Calculated properties

P42/nmc HfO₂ containing 6.25 cation% Al, 6.25 cation% Gd and compensating vacancies on 3.12% of O sites, stress-free, one quasi-random Hf28Al2Gd2O62 cell by r2SCAN+rVV10 (remark: the tetragonal cell is distorted, and is tetragonal only on average) → mean Bader charge on Al atoms 2.58 e, mean Bader charge on Hf atoms 2.73 e, mean Bader charge on Gd atoms 2.22 e, mean Bader charge on O atoms -1.39 e
Li/Ta co-doped zinc-blende AlN (8.33% Li and 8.33% Ta, as fractions of cation sites), stress-free, one quasi-random Al40Li4Ta4N48 cell by r2SCAN+rVV10 → mean Bader charge on Al atoms 2.49 e, mean Bader charge on Ta atoms 2.47 e, mean Bader charge on Li atoms 0.87 e, mean Bader charge on N atoms -2.35 e
B1-phase Al₀.₇₅Sc₀.₂₅N with Mg occupying 2.08% and Zr occupying 2.08% of cation sites, stress-free, one quasi-random Al34Sc12ZrMgN48 cell by r2SCAN+rVV10 → mean Bader charge on Al atoms 2.53 e, mean Bader charge on Sc atoms 1.89 e, mean Bader charge on Mg atoms 1.71 e, mean Bader charge on Zr atoms 2.38 e, mean Bader charge on N atoms -2.35 e
Zn/Zr co-doped zinc-blende Al₀.₇₅Sc₀.₂₅N (8.33% Zn and 8.33% Zr, as fractions of cation sites), stress-free, one quasi-random Al28Sc12Zr4Zn4N48 cell by r2SCAN+rVV10 → mean Bader charge on Al atoms 2.48 e, mean Bader charge on Sc atoms 1.87 e, mean Bader charge on Zn atoms 1.05 e, mean Bader charge on Zr atoms 2.25 e, mean Bader charge on N atoms -2.19 e
Y-substituted Al₀.₆₇Sc₀.₃₃N in the layered hexagonal phase, kept flat, with Y at 16.7% cation-site occupancy, clamped to the wurtzite phase's (0001) plane at +3% biaxial strain, one quasi-random Al24Sc16Y8N48 cell by r2SCAN+rVV10 → mean Bader charge on Al atoms 2.49 e, mean Bader charge on Sc atoms 1.88 e, mean Bader charge on Y atoms 1.95 e, mean Bader charge on N atoms -2.20 e